Computed values

GGA-PBEsol run on KHCl2 in R-3m, on the lattice of KHBr2 finished: Voigt–Reuss–Hill shear modulus = 2.83 GPa, Hill-averaged Young's modulus = 6.84 GPa, elastic stiffness c11 = 6.80 GPa, elastic stiffness c12 = 1.73 GPa, elastic stiffness c13 = 1.35 GPa